Simulation summary

When the (010) facet of monoclinic ordered Ga0.75Al0.25N (space group Pm, No. 6) is calculated with r²SCAN, the surface energy γ is 2.15 J/m^2.

When the (310) surface of CaLa4N4 (space group I4/m) is calculated with PBEsol, the surface energy γ is 0.63 J/m^2.